According to r²SCAN on r²SCAN+rVV10 geometries, a C atom (in C2H5Ga; bonded to 3 H and C) of reacted GaEt3 (split into C2H5Ga (on Pt) and 2 × C2H5 (on Pt)) on bare Pt(111) (coverage 0.94 per nm²) (remark: other products may be lower) has a Q_Bader of C (ground state) of 0.03 e.

According to r²SCAN ΔSCF on r²SCAN+rVV10 geometries, a C atom (in C2H9N2Si; bonded to 3 H and N; one of 2 alike) of the adsorbed product of the step O-SiH(NMe2)2* + NH3 → O-SiH(NH2)(NMe2)* + HNMe2 (earlier: SiH(NMe2)3 binds at O-H and loses NMe2 as HNMe2) on OH-terminated α-cristobalite SiO2(101) bearing 4.9 single Si–OH groups per square nanometer (coverage 0.61 per nm²) (remark: its lab check passed, but had no case like this; the product may have lower forms) has a C 1s BE (vs. E_vac of the adsorbate-free surface, one-point calibration to experiment) of 291.13 eV.

According to r²SCAN+rVV10, a surface O atom (bonded to H and 2 Ti; 1.2 Å below the adsorbate-free surface's top heavy atom) beside intact adsorbed Hf(OMe)4 on hydroxylated (001) face of anatase-phase TiO2 bearing 4.7 terminal OH groups per square nanometer (coverage 0.78 per nm²) (remark: the real surface's full reconstruction is left out) has a d(O–H) of 0.97 Å, a smallest bonded O–Ti distance of 2.03 Å and a longest O–Ti bond of 2.10 Å.

At the HSE06 on r²SCAN geometries level, silicon carbide [P63mc, no. 186] (wurtzite structure, in shear on (0001) along [2-1-10], other stresses relaxed) (remark: on a coarse k-mesh that may miss the band edges) shows an E_g at the highest stress reached with r2SCAN of 1.30 eV.

According to DFT (r2SCAN), an In atom (with a share of the trapped electrons; neighbours O at 2.14, 2.24, 2.24, 2.32 and 2.35 Å; nearest metal In at 2.93 Å; 2.67 Å from the defect) at interstitial H (charge -1; as a hydroxyl; nearest metals In at 2.5 Å, In at 2.7 Å, In at 2.8 Å, Ga at 2.8 Å and Ga at 2.9 Å) in amorphous In-Ga-Zn oxide (In:Ga:Zn = 10:1:1) (remark: not checked against measurements; a learned potential made the glass; it may ionize in a larger cell; metals trap two of the electrons, and in HSE06 such forms are almost never as stable as charge +1; without the cell's charged background, about 0.2 eV higher per unit of positive charge; with the core hole its sign may differ) has an initial-state chemical shift of the In 1s binding energy from its mean in the defect-free film of 0.23 eV and a defect-induced initial-state shift in the In 1s binding energy of the same atom of -0.12 eV.

At the PBEsol ΔSCF on HSE06 geometries level, an In atom (bonded to 5 O at 2.07 to 2.25 Å; 3.3 Å from the defect's centre; 0.6 Å into the amorphous InGaZn4O7 from the interface) at an O vacancy (charge 0; 2.0 Å into the amorphous InGaZn4O7 from the interface) in a stack of amorphous InGaZn4O7 capped with amorphous HfO2 (remark: atoms' shifts narrowly missed their lab check; one small model of the interface; includes a wider rearrangement of the stack; atoms move off their sites) shows a ΔBE(In 3d) vs. the interior mean of defect-free amorphous InGaZn4O7 of 0.31 eV, an initial-state term of the In 3d XPS chemical shift, measured from the mean peak position within the amorphous InGaZn4O7 layer of the model without the defect of 0.36 eV and a final-state contribution to the In 3d core-level shift relative to the mean line inside defect-free amorphous InGaZn4O7 of -0.05 eV.

At the HSE06-D3(BJ)//r²SCAN+rVV10 with a ωB97M-V cluster correction level, the reaction SiH3* → SiH2* + H* (decomposition of an adsorbed fragment; the group's H moves to a surface C atom that is bonded to its site) at two bonded surface atoms (C-SiH3 and bare C) on otherwise hydrogen-terminated diamond (110) (1.07 nm² cell) (remark: not checked against measurements; the reference surface relaxed to a lower form) shows a ΔE of -0.16 eV.

According to rev-vdW-DF2, the band of the antisymmetric C-H stretch of CH3 bonded to two Rh (one mode per cell) at the reacting site after the step OMe* → O* + CH3* (earlier: OMe is adsorbed alone) on bare Rh(111) (1.0 nm² cell) (remark: not checked against measurements; the product may have lower forms) has an IR intensity per cell with the field normal to the surface of 0.0 km/mol.

At the ωB97X-D3(BJ) level, the transition state for the gas-phase silylation reaction IrCl3 + SiH2Cl2 → Ir(SiHCl2)Cl2 + HCl (triplet path, step 1 of 2) shows a hydrogen–chlorine distance for the bond that the reaction forms of 2.52 Å and a bond order (Mayer) of the H–Cl bond formed on going from reactants to products of 0.00.

According to r²SCAN on HSE06 geometries, a P atom occupying a N lattice site neighboring an As atom occupying a N lattice site in gallium nitride (charge +1, spin 1/2, about C1 symmetry, nucleus: As with 4 Ga at 2.29 to 2.35 Å, part of the defect and with the most spin) (remark: the isotropic part lacks core polarization; in a test radical the isotropic part was over 25% off the all-electron value) has a ⁷⁵As isotropic hyperfine coupling constant a_iso of 124 MHz and an axial component T of the As-75 hyperfine tensor (A∥ = a_iso + 2T) of 122 MHz.

According to DFT (r2SCAN), a Zn atom (with a share of the trapped electrons; neighbours O at 1.98, 2.03 and 2.08 Å; nearest metal Zn at 2.86 Å; 4.31 Å from the defect) at interstitial H (charge -1; as a hydroxyl; nearest metals In at 2.4 Å, In at 2.5 Å, Zn at 2.6 Å, Zn at 2.8 Å and In at 3.0 Å) in amorphous In-Zn oxide (In:Zn = 1:3) (remark: such values missed their lab check; a learned potential made the glass; it may ionize in a larger cell; metals trap two of the electrons, and in HSE06 such forms are almost never as stable as charge +1) has a C_Q(⁶⁷Zn) of 10.1 MHz and a quadrupole asymmetry parameter η of 0.61.

According to DD-PBE0 on HSE06 geometries, an Y atom occupying a Zr lattice site neighboring an Al atom occupying a Zr lattice site in m-zirconia (charge -1, spin 1/2, about C1 symmetry, nucleus: O with 3 Zr at 2.11 to 2.17 Å and 1 O at 2.18 Å, 2.18 Å from the atom with the most spin) (remark: this charge is never the stable one) has an a_iso(¹⁷O) of -64.8 MHz, an anisotropic ¹⁷O hyperfine coupling constant b (A∥ = a + 2b) of -67.3 MHz, an oxygen-17 quadrupole coupling constant (QCC) of -5.74 MHz and a Voronoi spin population of the atom of 0.411 electrons.

At the PBEsol ΔSCF on r²SCAN+rVV10 geometries level, an N atom (bonded to 2 C and Sn; one of 2 alike) of intact adsorbed Sn(NMe2)4 on bare Cu(111) (coverage 0.67 per nm²) (remark: its lab check passed, but had no case like this; partly dissociated, with a bond stretched by over 18%; at best metastable, as a reacted form is lower) shows a N 1s BE (vs. E_F, one-point calibration to experiment) of 397.39 eV.

According to transition-state theory with Eckart tunneling on PW6B95-D3(BJ)//ωB97X-D3(BJ), the gas-phase addition MoO2Cl2 + SiCl(CH3)3 → MoO(Si(CH3)3(O))Cl3 (remark: not checked against measurements; may be far slower at low pressure) has a common logarithm of the high-pressure limiting rate coefficient in cm³ molecule⁻¹ s⁻¹ at 100 °C of -26.9, a common logarithm of the high-pressure limiting rate coefficient in cm³ molecule⁻¹ s⁻¹ at 200 °C of -24.5, a common logarithm of the high-pressure limiting rate coefficient in cm³ molecule⁻¹ s⁻¹ at 300 °C of -23.0 and a common logarithm of the high-pressure limiting rate coefficient in cm³ molecule⁻¹ s⁻¹ at 400 °C of -21.8.

At the PBE0-D3(BJ)//ωB97X-D3(BJ) level, the gas-phase dissociative electron attachment e⁻ + Mg(EtCp)(OH) → Mg(EtCp)⁻ + OH (remark: not checked against measurements) shows a minimum energy thermochemically required for the reaction at 0 K of 3.48 eV.

According to one-shot HSE06 on r²SCAN+rVV10 orbitals and geometries, a substrate-free ZrO2 film 6 cation layers thick, cut parallel to the (-111) plane of the monoclinic P21/c crystal (bare, doped with 1 Sr for Zr and 1 O vacancy per 44 Å² cell, dopants in the second cation layer) (remark: not checked against measurements; includes a move of the O vacancy to the surface) has a dopant solution energy (rocksalt SrO consumed, monoclinic ZrO2 formed) of 0.697 eV per Sr.

At the B3LYP-D4/C-PCM with no outer waters level, aqueous [Fe(C3H4N2)2(H2O)4]²⁺ (octahedral, quintet, ligand bound by 2 ring N, protonated at ring N ×2; ligand, in any protonation state: imidazole) shows a highest harmonic frequency of 3839 cm⁻¹.

According to DFT (r2SCAN), an In atom (bonded to 6 O; 2.77 Å from the defect) at interstitial H (charge +1; as a hydroxyl; nearest metals Zn at 2.3 Å, Zn at 2.4 Å, Zn at 2.5 Å, Zn at 2.6 Å and In at 2.8 Å) in amorphous In-Ga-Zn oxide (In:Ga:Zn = 1:3:6) (remark: not checked against measurements; a learned potential made the glass; includes a lasting rearrangement of the glass; without the cell's charged background, about 0.2 eV higher per unit of positive charge; with the core hole its sign may differ) has an initial-state chemical shift of the In 1s binding energy from its mean in the defect-free film of -0.17 eV and a defect-induced initial-state shift in the In 1s binding energy of the same atom of 0.10 eV.

At the PBEsol ΔSCF on r²SCAN+rVV10 geometries level, a C atom (in C3NiO3; bonded to O and Ni) of the adsorbed product of the step Ni(CO)4 → Ni(CO)3* + CO* on clean Ir(111) surface (coverage 0.98 per nm²) (remark: not checked against measurements; the product may have lower forms) shows a C 1s BE shift (adsorbate-free surface WF added, ref. C bound to O and Ni in Ni(CO)4 gas) of -2.51 eV.

According to DFT (r2SCAN), a Ga atom (bonded to 4 O; 3.33 Å from the defect) at interstitial H (charge -1; as H on metal; nearest metals Zn at 1.6 Å, Ga at 1.8 Å, Zn at 2.9 Å, Ga at 3.0 Å and Ga at 3.3 Å) in amorphous In-Ga-Zn-O (In:Ga:Zn = 1:1:2) (remark: such values missed their lab check; a learned potential made the glass; usually not the lowest form at this charge; includes a lasting rearrangement of the glass) has a ⁷¹Ga quadrupolar coupling constant C_Q of -23.8 MHz and a quadrupole asymmetry parameter η of 0.51.

At the PBEsol + dilute-defect thermodynamics level, Ti on Al's site paired with interstitial Al in titanium trialuminide [I4/mmm, no. 139] (lowest such form found, D022 structure) (remark: not checked against measurements) shows an E_f^eff (300 °C, stoichiometric) of 3.57 eV, an effective formation energy at 300 °C with 0.2 at.% excess Al of 4.52 eV and an effective formation energy at 300 °C with 0.2 at.% excess Ti of 2.61 eV.

At the rev-vdW-DF2 level, an ordered monolayer of the amine C18H39N (R-NH2 → RNH2*, R = octadecyl) on bare Al(111) surface (3.63 molecules per nm², 1 per cell) (remark: this kind of calculation missed its lab check; such changes were mostly too negative; a thicker slab binds a little more weakly) shows a work function shift ΔΦ on coating of -2.37 eV.

According to ωB97X-D3(BJ), gaseous MoCp2Cl has a total dipole moment of 4.37 D.

According to PBEsol on r²SCAN geometries, a Co atom occupying a Ru lattice site in ruthenium monosilicide [Pm-3m, no. 221] (remark: a structure wasn't relaxed in its final electronic state) has a local magnetic moment on Co of 0 μ_B.

According to hybrid DFT (HSE06), substitutional Hf on the Si site near the interface of orthorhombic Hf0.5Zr0.5O2(100) on amorphous SiO2 (2.1 Å into the amorphous SiO2 from interface 2, at a site bonded to 4 O) (remark: one site in one model; a metastable level; includes a wider rearrangement of the stack; involves a charge at which the stack's own anions bond to each other; not converged with the cell's size; its depth differs with its charge; this method missed its lab check) has a (+4/+3) charge transition level above the VBM of orthorhombic Hf0.5Zr0.5O2 of 1.67 eV, a (+4/+3) transition level below the conduction band minimum of orthorhombic Hf0.5Zr0.5O2 of 3.89 eV, a (+4/+3) charge transition level above the VBM of amorphous SiO2 of 2.18 eV, a thermodynamic transition level (+4/+3), energy below the conduction band minimum of amorphous SiO2 of 5.29 eV, a (+3/+2) charge transition level above the VBM of orthorhombic Hf0.5Zr0.5O2 of 1.26 eV and a (+3/+2) transition level below the conduction band minimum of orthorhombic Hf0.5Zr0.5O2 of 4.31 eV.

According to PBEsol on r²SCAN geometries, an excess Au atom in non-crystalline InGaZnO4 (charge +2, Fermi level at mid-gap, mean over cells' lowest sites) (remark: not checked against measurements; a learned potential made the glass; charge or spin leaves the guest in some cells; this method may prefer other sites) has a heat of solution relative to bulk Au of 0.80 eV and a solution energy relative to a free gold atom of -2.94 eV.

According to RPBE//rev-vdW-DF2, adsorbed NbBr5 reacting with adsorbed H to give adsorbed NbBr4 plus adsorbed HBr on the Si-terminated (10-12) surface of NbSi2 precovered with 9.8 H per nm² (1.53 nm² cell) (remark: the surface itself rearranges; the layer rearranges into a higher form than its reference, and a lower one may exist; it may split as it lands; the barrier may be too high, as the path starts above the reactants' lowest state; the saddle has no imaginary mode on a rigid slab) has an activation energy relative to the separately adsorbed reactants of 1.57 eV.

According to RPBE//r²SCAN+rVV10, the etch step (*Ge)SiH2Cl + H(g) → *Ge• + SiH3Cl(g) (H• breaking the last Si-Ge back bond, from the Si side) on Ge(111) capped by a monolayer of H, one on each topmost Ge (1.25 nm² cell) (remark: r2SCAN+rVV10 missed its lab check on barriers; no saddle was found; semilocal DFT tends to lower or remove radicals' barriers) has a maximum energy climb along the path through desorption, from any state to a later one of 0.04 eV.

At the hybrid DFT (HSE06) level, a Hf atom occupying a Ge lattice site neighboring a Hf atom occupying a Ge lattice site in α-quartz germanium dioxide (charge +1, spin 1/2, about C1 symmetry, nucleus: Ge with 4 O at 1.72 to 1.75 Å, 3.68 Å from the atom with the most spin) (remark: a lower, rearranged state exists; the sign means little, as η is near 1) shows a ⁷³Ge quadrupolar coupling constant of 17.9 MHz and a η of 0.93.

According to RPBE on r²SCAN geometries, a recoiling Sb atom in GaSb [F-43m] (bonded to 4 Ga, 144-atom cell at 0 K, kicked about 3° off [-1-1-1], 3° from pointing at a bonded neighbour, on a line that passes 0.1 Å from the Ga atom 2.6 Å ahead, one trajectory after a recoil of 8.29 eV) (remark: not checked against measurements) has a total formation energy of the relaxed residual defects of 3.14 eV.

According to HSE06-D3(BJ)//r²SCAN+rVV10, the etch reaction ZrF4(s) + 3 HNMe2(g) → ZrF(NMe2)3(g) + 3 HF(g) of crystalline ZrF4 [C2/c] (remark: only r2SCAN+rVV10 has a lab check's verdict) has an overall ΔE per removed atom of 5.64 eV.

At the r²SCAN+rVV10 level, initially unpassivated cobalt (0001) surface with hydrogen adsorbed to an areal density of 19.0 atoms/nm² (0.63 nm² cell) (remark: this method missed its lab check on level shifts) shows a work function of 4.86 eV and a Δφ vs. the unmodified surface of -0.21 eV.